1. dissociation of Al(CH₃CH(CH₂)CH₃)2Cl* into Al(CH₃CH(CH₂)CH₃)2* and Cl* on Al/Ru-terminated RuAl(110): rev-vdW-DF2 transition-state Al–Cl bond length for the bond being broken 2.95 Å, ν_imag of the transition state (magnitude, slab frozen) 72 cm^-1, net atomic Bader charges summed over the adsorbate in the transition state 0.02 e, ZPE difference between transition state and initial state -0.02 eV
2. reaction Al(CH3)2Cl* → Al(CH3)2* + Cl* on Al-terminated θ-CuAl2(001) precovered with 2.2 hfac per nm², 1.83 nm² cell, hfac: hexafluoroacetylacetonate: rev-vdW-DF2 (remark: the layer has a lower arrangement that the search missed; the surface itself rearranges; counts from the reactant's rearranged layer; the top may be too high, as its layer is in a higher form than the reactant's; the search may have missed a lower arrangement of the layer) transition-state Al–Cl bond length for the bond being broken 2.93 Å, ν_imag of the transition state (magnitude, slab frozen) 114 cm^-1, net atomic Bader charges summed over the adsorbate in the transition state 0.07 e, ZPE difference between transition state and initial state -0.02 eV